| compound | symmetry | case | method | remark | result |
|---|---|---|---|---|---|
| initially bare amorphous HfO2, then modified (O replaced by 2 Cl: 2.5 per nm²) | - | recoil ejection of HfCl from the surface, kick along the outward normal to the group HfCl as a whole with ligands that it shared with its neighbours, which has 3 Hf-O, 3 Hf-Cl and 1 Cl-Hf bonds to the surface and whose Hf lies 3.63 Å below the highest atom, 1.19 nm² cell at 0 K, one trajectory after a recoil of 19.79 eV, the departing fragment being the kicked atoms with any ligands that hung on them, less any that have broken away | r2SCAN molecular dynamics | may be off, as the trajectory didn't conserve energy well; a learned potential made the glass | departing fragment's kinetic energy normal to the surface at 130.42 fs 3.21 eV; departing fragment's kinetic energy normal to the surface at 163.42 fs 1.91 eV; departing fragment's kinetic energy normal to the surface at 211.41 fs 1.06 eV; departing fragment's kinetic energy normal to the surface at 256.41 fs 1.22 eV; departing fragment's kinetic energy normal to the surface at 315.03 fs 0.95 eV; departing fragment's kinetic energy normal to the surface at 361.02 fs 1.37 eV |
| monoclinic Ga2O3 | - | Zr_{Ga}–Be_{Ga} complex, charge +1, spin 1/2, on the Ga site with 4 O at a mean 1.84 Å and the Ga site with 6 O at a mean 2.00 Å, about C1 symmetry, nucleus: O with 1 Be at 1.60 Å and 2 Ga at 1.83 to 1.94 Å, 2.66 Å from the atom with the most spin | r2SCAN on HSE06 geometries | - | ¹⁷O quadrupolar coupling constant CQ 5.04 MHz; Voronoi spin population of the atom 0.044 electrons |
| a free-standing (100) film of 6 cation layers cut from polar orthorhombic (Pca21) HfO2 | - | polar axis c, 1×2 cell, bare, doped with 2 Sc for Hf and 1 O vacancy per 51 Å² cell, dopants in the second cation layer | one-shot HSE06 on r2SCAN+rVV10 orbitals and geometries | not checked against measurements | solution energy of Sc taking up bixbyite Sc2O3 and giving off monoclinic HfO2 0.483 eV per Sc |
| bare Mo(110) | - | band of the antisymmetric deformation of CH3 bonded to N (the higher in wavenumber of 2 such; 2 modes per cell) at the reacting site before the step NMe2* → MeN=CH2* + H* (earlier: NMe2 is adsorbed alone), 1.1 nm² cell | rev-vdW-DF2 | such values missed their lab check in r2SCAN+rVV10 | intensity-weighted band centre (harmonic) 1431 cm-1 |
| otherwise hydrogen-covered silicon (110) face | - | gain peak (mostly the Si-H stretch of SiH2 bonded to Ge and Si) in the infrared difference spectrum (after less before, reacting groups only, field normal to the surface, 20 cm-1 line width) of the step Si2H6(g) → Si2H5* + H* (at two bonded surface atoms (bare Si and bare Ge)), 1.3 nm² cell | r2SCAN+rVV10 | not checked against measurements; the product may have lower forms | IR intensity gained per cell (single-line equivalent at equal height) 11 km/mol |
| F on O's site in amorphous In-Zn oxide (In:Zn = 1:5) | - | Fermi level at the conduction band minimum, against ½F2 and ½O2 | HSE06 (relaxed in HSE06) | a learned potential made the glass; not checked against measurements | SD of E_form over sites (charge state +1) 0.43 eV |
| amorphous ternary oxide containing indium and gallium in a mole ratio of 2 to 1 | - | Ga atom (neighbours O at 1.81, 1.82 and 1.89 Å; H at 1.65 Å; nearest metal In at 3.30 Å; 1.65 Å from the defect) at an O vacancy holding two H (charge 0; as two H on metals; the missing O was bonded to 2 In and 1 Ga; nearest metals Ga at 1.9 Å, In at 2.0 Å, In at 2.1 Å, In at 3.4 Å and In at 3.8 Å) | DFT-r2SCAN | not checked against measurements; a learned potential made the glass; the structure isn't a minimum in HSE06; includes a lasting rearrangement of the glass; with the core hole its sign may differ | Ga 1s binding energy shift in the initial-state approximation, relative to the Ga mean in the pristine film -0.03 eV; ΔEB(Ga 1s, initial state) with respect to the same site in the defect-free cell -0.06 eV |
| corundum (Al2O3) | - | Si_{Al}–Ga_{Al} complex, in its lowest form at each charge | DD-r2SCAN | not checked against measurements | relaxation volume in charge state -1 with the Fermi level at the valence band maximum 11.1 Å3; relaxation volume for q = -1, EF at the CBM 3.1 Å3; slope of defect formation energy vs. (001) biaxial tensile strain, charge state -1, Fermi level at VBM -468 meV/%; strain derivative of the defect formation energy under uniaxial tension along [100], charge state -1, Fermi level at the VBM -165 meV/% |
| H in place of one Si atom in the top plane of the Si/Ti-terminated Ti5Si3(0001) surface | - | H sits at the side of the vacancy, whose formation is included | rev-vdW-DF2 | not fully relaxed; metastable, as the impurity lies lower away from the site | signed vertical distance of H above the clean slab's top atoms -0.60 Å; off-center displacement of H 0.95 Å; distance from the hydrogen atom to its nearest titanium neighbor 1.94 Å; Bader net atomic charge Q(H) -0.71 e; largest atomic displacement in the host lattice 0.50 Å |
| ferroelectric LiTaO3 | R3c | Re on Ta's site, in the growth that favours it most, with chemical potentials relative to the elements of -0.39 eV for Re and -5.47 eV for Ta | r2SCAN with HSE06 band edges | not checked against measurements | formation energy ΔEf with the Fermi level at the center of the bandgap -0.10 eV |
| aqueous conversion of [FeBr(H2O)5]⁺ (octahedral, quintet) to [FeBr(H2O)4]⁺ (trigonal bipyramidal, quintet) | - | balanced by liquid water | LC-ωPBE-D3(BJ)/SMD//B3LYP-D4 with no outer waters | not checked against measurements | ΔG⦵ at 25 °C 5.1 kJ/mol |
| monoclinic ZnGaInO4 | P2/m | Si_{Ga}–N_{O} complex, with its cations ordered, on the O site with 2 Ga + 2 Zn neighbours at a mean 2.03 Å, net spin 1 μB at charge +3 and 0 μB at charge +2 | DFT-r2SCAN | the pair isn't bound at some charges; one charge would lose its carrier to a band | mass-weighted displacement ΔQ between charge states +3 and +2 3.81 amu^½ Å; maximum displacement of any atom between the q = +3 and q = +2 geometries 0.36 Å |
| amorphous In-Ga oxide (In:Ga = 1:2) | - | O atom (bonded to 1 In and 2 Ga at 1.83 to 2.08 Å), defect-free, quenched sample 6 | HSE06 on r2SCAN geometries | such values missed their lab check; a learned potential made the glass | electric quadrupole coupling constant C_Q of the O-17 nucleus 6.00 MHz |
| the reaction (CH3)3CNH2* → CH3C(CH2)(CH3)NH2* + H* on Ru(0001) precovered with 3.1 Me-amd per nm² | - | 1.59 nm² cell, Me-amd: N,N'-dimethylacetamidinate | harmonic transition-state theory on r2SCAN+rVV10//rev-vdW-DF2 | the same calculation in rev-vdW-DF2 missed its lab check on clean surfaces' barriers; may be too fast, as any rise to the separated fragments isn't counted | log10(kf/s⁻¹) at 200 °C 2.2; log10(kf/s⁻¹) at 300 °C 3.6; log10(kf/s⁻¹) at 400 °C 4.6; log10 of the unblocked reaction probability per gas-surface encounter at 300 °C (no blocking by the layer) -9.0 |
| pristine (-111) facet of monoclinic-phase ZrO2 | - | etch step F2(g) → F (on 1 O and 1 Zr) + F (on 1 Zr), with the surface's Zr-O parted (F2 breaking its F-F bond), 1.33 nm² cell | rev-vdW-DF2//r2SCAN+rVV10 | not checked against measurements | energy change on forming the product from the separated reactants -2.26 eV |
| an intermediate of the gas-phase ligand exchange InF3 + SnCl4 → InClF2 + SnCl3F | - | singlet, with both the old and the new bonds | PBE0-D3(BJ)//ωB97X-D3(BJ) | not checked against measurements | enthalpy relative to the separated reactants at 298 K -86.3 kJ/mol |
| α-cristobalite SiO2(101) with 4.9 single silanols per nm² | - | band of the rock of CH3 bonded to N (the 2nd highest in wavenumber of 3 such; 3 modes per cell) at the reacting site after the step La-O-H* + Hf(NMe2)4 → La-O-Hf(NMe2)3* + HNMe2 (earlier: LaCp3 binds at O-H and loses Cp as CpH, then H2O replaces the grafted group's Cp with OH, releasing CpH (twice)), 1.6 nm² cell | rev-vdW-DF2 | not checked against measurements; other bonds also changed, which the equation doesn't show; the product may have lower forms | infrared band strength per cell for out-of-plane polarisation 4.0 km/mol |
| Rh(cyclo-CCHCHCHCH)(CO)2(ads) on Rh(100) | - | - | rev-vdW-DF2 | an adsorbate's ring lies on the surface, and has nearly left its metal | q_ads (Bader) -0.53 e; ΔWF on adsorption, 1.82 nm² per adsorbate -0.11 eV; highest adsorbate normal-mode frequency (harmonic approximation) 3110 cm-1 |
| clean iridium (111) surface | - | ordered monolayer of the carboxylic acid C3H6O2 (R-COOH → RCOO* + ½ H2, R = ethyl), 3.93 molecules per nm², 1 per cell | rev-vdW-DF2 | this kind of calculation missed its lab check; such changes were mostly too negative | WF shift vs. uncoated substrate -2.03 eV |
| F-43m GaSb containing 5.5×10²⁰ cm⁻³ of Se_Sb defects (3.12% of Sb sites) | - | periodic array of neutral dopants, at the undoped r2SCAN+rVV10 lattice, no spin-orbit coupling | TASK on r2SCAN geometries | not checked against measurements | ratio of free-electron concentration to dopant concentration 1 |
| fluorinated anatase TiO2(001), with 4.7 terminal F per nm² | - | recoil ejection of O from the surface, kick along the outward normal to the O atom, which has 2 O-Ti bonds to the surface and lies 0.91 Å below the highest atom, 1.28 nm² cell at 0 K | DFT-r2SCAN | not checked against measurements | rigid dissociation energy for loss of neutral O (no atoms relaxed) 8.85 eV |
| nitrogen-doped 2H-MoS2 (P63/mmc) at a doping level of 5.8×10²⁰ atoms/cm³ (1.56% S-site substitution) | - | bulk layered crystal, periodic array of neutral dopants, at the undoped r2SCAN+rVV10 lattice, no spin-orbit coupling | r2SCAN on r2SCAN+rVV10 geometries | the same calculation in HSE06 missed its lab check | m_opt,c of the pristine host under rigid-band hole doping to the same carrier concentration 1.10 m_0; hole optical effective mass perpendicular to c from the rigid bands of the pristine host at equal carrier density 0.759 m_0 |
| CH3C(CH3)NH adspecies on the Al termination of Ni2Al3(10-11) | - | - | detailed balance with unit sticking on optB88-vdW//rev-vdW-DF2 | the same calculation in rev-vdW-DF2 missed its lab check on binding energies | log10 k_des (s⁻¹) at 200 °C -6.2; log10 k_des (s⁻¹) at 300 °C -1.9; log10 k_des (s⁻¹) at 400 °C 1.1 |
| GaN(10-10) with 4.1 × 10¹⁴ OH cm⁻² replaced by F, starting from one OH per top Ga and one H per top N | - | reaction OH(surface) + HF(g) → F(surface) + H2O(g), 0.99 nm² cell | HSE06//r2SCAN+rVV10 | not checked against measurements | mean energy of reaction for building up this coverage from zero -0.28 eV; average ΔE of reaction over the coverage range from 2.0 per nm² to the present coverage -0.28 eV |